DFT results

[harmonic transition-state theory on optB88-vdW//rev-vdW-DF2] reaction Sc(N(CH3)2)3* → Sc(CH3NCH2)(N(CH3)2)2* + H* on Al/Sc-terminated Al3Sc(111) precovered with 15.3 Al per nm², 2.03 nm² cell (remark: the same calculation in rev-vdW-DF2 missed its lab check on clean surfaces' barriers; the barrier may be far too high, as the path may not begin at the reactant's lowest pose; the surface itself rearranges; only an estimate, as no saddle converged; may be too fast, as any rise to the separated fragments isn't counted): log₁₀ of the surface reaction probability per collision from the gas phase at 300 °C = 0.0
[harmonic transition-state theory on rev-vdW-DF2] reaction Ru(CH3)Cp(CO)2* → Ru(CH2)Cp(CO)2* + H* on Ru(0001) precovered with 10.1 O per nm², 1.59 nm² cell (remark: this method missed its lab check on clean surfaces' barriers; any barrier to entering the layer is left out; may be too fast, as any rise to the separated fragments isn't counted): log10(sr) at 300 °C, with sr the reactive sticking coefficient without blocking by the layer = -6.7
[harmonic transition-state theory on RPBE//rev-vdW-DF2] the reaction Mo((CH3)3CN)2(N(CH3)2)2* → Mo((CH3)3CN)(N(CH3)2)2* + (CH3)3CN* on Mo(321) precovered with 7.8 O per nm², 1.67 nm² cell (remark: may be too fast, as any rise to the separated fragments isn't counted): log10(sr) at 300 °C, with sr the reactive sticking coefficient without blocking by the layer = -25.2
[harmonic transition-state theory on optB88-vdW//rev-vdW-DF2] the reaction Rh(CH2CHCHCH2)(Cp)* → Rh(CH2CHCHCH)(Cp)* + H* on Rh(111) precovered with 10.2 O per nm², 1.57 nm² cell (remark: the same calculation in rev-vdW-DF2 missed its lab check on clean surfaces' barriers; any barrier to entering the layer is left out; may be too fast, as any rise to the separated fragments isn't counted): log10(sr) at 300 °C, with sr the reactive sticking coefficient without blocking by the layer = -1.7